Er4GeTe3 (Cmmm) was studied in r2SCAN, where its modulus of rigidity equals 41 GPa and its elastic modulus equals 102 GPa. Ti4SiC2 (Cmcm) was studied in r2SCAN, where its modulus of rigidity equals 106 GPa and its elastic modulus equals 262 GPa. Within r2SCAN+rVV10, Sc3AsTe3 (Pm-3m) is found to have a modulus of rigidity of 42 GPa and an elastic modulus of 104 GPa. B11 TiAg (P4/nmm) was studied in r2SCAN, where its modulus of rigidity equals 48 GPa and its elastic modulus equals 127 GPa. BaMg5Sb4 (P-3m1) was studied in r2SCAN+rVV10, where its modulus of rigidity equals 20 GPa and its elastic modulus equals 53 GPa. Within r2SCAN+D4, Y2SiCl2 (R-3m) is found to have a modulus of rigidity of 16 GPa and an elastic modulus of 40 GPa. B2 ruthenium monosilicide was studied in r2SCAN, where its modulus of rigidity equals 119 GPa and its elastic modulus equals 313 GPa. Within r2SCAN+rVV10, Sr3SiO (Pnma) is found to have a modulus of rigidity of 37 GPa and an elastic modulus of 90 GPa. MgHfB4 (P6/mmm) was studied in PBEsol, where its modulus of rigidity equals 147 GPa and its elastic modulus equals 351 GPa. Within r2SCAN, smithsonite (zinc(II) carbonate) is found to have a modulus of rigidity of 58 GPa and an elastic modulus of 153 GPa. SrZnCrP2O8 (P-1) was studied in r2SCAN+U, where its modulus of rigidity equals 43 GPa and its elastic modulus equals 110 GPa. FeCo4Ga (C2/m) was studied in r2SCAN, where its modulus of rigidity equals 86 GPa and its elastic modulus equals 222 GPa. AuCa (Cmcm) was studied in r2SCAN+rVV10, where its modulus of rigidity equals 21 GPa and its elastic modulus equals 57 GPa. Within r2SCAN, CrTi3Te6 (C2/m) is found to have a modulus of rigidity of 25 GPa and an elastic modulus of 62 GPa. Within r2SCAN, AlZn2Ti2 (I4/mmm) is found to have a modulus of rigidity of 64 GPa and an elastic modulus of 162 GPa. Within r2SCAN, Na5UO5 (C2/m) is found to have a modulus of rigidity of 38 GPa and an elastic modulus of 95 GPa. Within r2SCAN+rVV10, La3SbTe3 (P21/m) is found to have a modulus of rigidity of 16 GPa and an elastic modulus of 40 GPa. Within r2SCAN, Sn4CuS8 (F-43m) is found to have a modulus of rigidity of 27 GPa and an elastic modulus of 69 GPa. Within r2SCAN, BiSc2Se (P-6m2) is found to have a modulus of rigidity of 43 GPa and an elastic modulus of 107 GPa. Within r2SCAN+rVV10, ThBa3Se7 (Imm2) is found to have a modulus of rigidity of 21 GPa and an elastic modulus of 55 GPa. Within r2SCAN+rVV10, Sn2SeS (P21/c) is found to have a modulus of rigidity of 20 GPa and an elastic modulus of 50 GPa. Within r2SCAN, Tb4C2N (C2/m) is found to have a modulus of rigidity of 69 GPa and an elastic modulus of 166 GPa. Ga5P3Te3 (Cm) was studied in r2SCAN, where its modulus of rigidity equals 37 GPa and its elastic modulus equals 91 GPa. lanthanum orthoarsenate (I4_1/amd) was studied in r2SCAN+rVV10, where its modulus of rigidity equals 36 GPa and its elastic modulus equals 99 GPa.